We ran DFT (PBE) on Ir3CaB2 [P6/mmm] and found that its volumetric mass density is 13.11 g/cm3, its decomposition energy (negative if stable) is 11 meV atom⁻¹, its cohesion energy is 6.64 eV per atom and its electronic DOS g(EF) is 0.17 per eV per atom.

We ran DFT (PBE) on AuHgI3 [I4122] and found that its formation energy per atom is -0.20 eV per atom.

We ran r²SCAN+U+rVV10 on CrFeBr4 [P21212] and found that its V/N is 25.6 A^3/atom.

When Zn2(NH2)P [C2] is calculated with r2SCAN meta-GGA, the formation energy per atom is -0.27 eV per atom.

We ran r2SCAN meta-GGA on Pd2NiYH [P4/mmm] and found that its magnetization M is 0.00 μB/atom.

When Zn3Zr2Hf2 [P6/mmm] is calculated with r2SCAN meta-GGA, the volumetric mass density is 9.42 g/cm3, the decomposition energy (negative if stable) is 46 meV atom⁻¹, the cohesion energy is 4.30 eV per atom and the electronic DOS g(EF) is 0.97 per eV per atom.

When Al2Ni3F15 [Cm] is calculated with r²SCAN+U, the formation energy per atom is -2.59 eV per atom.

When manganese(II) oxide [Pmn21] is calculated with PBE+U, the site magnetic moment (max.) is 4.05 μB, the saturation magnetisation μ_0M_s is 0.00 T and the magnetic energy difference ΔE = E_other − EFM (lowest-energy other order) is -128 meV per magnetic atom. When MnO (Fm-3m) is measured, the ordered moment is 5 μB (for Mn, neutron diffraction).

When Hg4TeI2 [Fmm2] is calculated with rev-vdW-DF2, the magnetization M is 0.00 μB/atom.

We ran r2SCAN meta-GGA on In3Mn2Cu3Te8 [C2] and found that its V/N is 30.6 A^3/atom.

When RuCr2Li4O7 [P1] is calculated with r²SCAN+rVV10, the computed minimum direct energy gap is 0.54 eV.

When Sn5Cs2S11 [P1] (spin-unpolarized) is calculated with r2SCAN meta-GGA, the formation energy per atom is -0.66 eV per atom.

We ran DFT (PBEsol) on Sc2Ti2As3 [I213] and found that its volumetric mass density is 5.70 g/cm3 and its electronic DOS g(EF) is 0.84 per eV per atom.

When Fe3MnZrP2 [Pmn21] is calculated with r2SCAN meta-GGA, the volumetric mass density is 6.98 g/cm3, the cohesion energy is 4.87 eV per atom and the electronic DOS g(EF) is 0.565 per eV per atom.

We ran r²SCAN+U on CuCo(SeO3)2 [P21/c] and found that its volumetric mass density is 5.45 g/cm3 and its decomposition energy (negative if stable) is 21 meV atom⁻¹.

When MgNaH2 [P4/mmm] is calculated with r2SCAN meta-GGA, the volumetric mass density is 1.48 g/cm3, the decomposition energy (negative if stable) is 202 meV atom⁻¹, the cohesion energy is 1.92 eV per atom and the electronic DOS g(EF) is 0.17 per eV per atom.

When MnK2OF4 [P4/mmm] is calculated with r²SCANh, the computed minimum direct energy gap is 3.30 eV and the volumetric mass density is 3.00 g/cm3.

We ran DFT (PBE) on Cr2CsOF5 [I41md] and found that its volumetric mass density is 4.21 g/cm3, its decomposition energy (negative if stable) is 33 meV atom⁻¹ and its cohesion energy is 4.56 eV per atom.

We ran r2SCAN meta-GGA on CsPbBr3 [Cmcm] and found that its magnetization M is 0.00 μB/atom.

We ran r²SCAN+rVV10 on Cd2CsSe3 [C2] and found that its computed minimum direct energy gap is 1.58 eV.

When CuNaC2 [P4/mmm] is calculated with r²SCANh, the computed E_gap is 1.73 eV.

When orthorhombic GaLuO3 is calculated with r2SCAN meta-GGA, the volumetric mass density is 9.12 g/cm3, the decomposition energy (negative if stable) is 35 meV atom⁻¹ and the cohesion energy is 6.11 eV per atom. When GaLuO3 (phase not stated) is measured, the density is 8.8 g/cm³.

When Li4SmTl3 [Cc] is calculated with r2SCAN meta-GGA, the formation energy per atom is -0.29 eV per atom.

We ran r²SCAN+rVV10 on BiRa3O3Br3 [Pnma] and found that its volumetric mass density is 6.64 g/cm3, its decomposition energy (negative if stable) is -37 meV atom⁻¹ and its cohesion energy is 4.47 eV per atom.